{"formula": "Nb3B2", "sg": "P4/mbm", "lab value": "band gap = 0 eV (metallic, no gap)", "xc": "DFT-r2SCAN", "calculated VBM–CBM gap [eV]": 0.00}